According to r²SCAN+rVV10, ordered Mg0.25Hg0.75Se [P-43m, #215] has an average vibrational frequency of the magnesium atoms of 243 cm⁻¹, an average vibrational frequency of the mercury atoms of 57 cm⁻¹ and an average vibrational frequency of the selenium atoms of 143 cm⁻¹.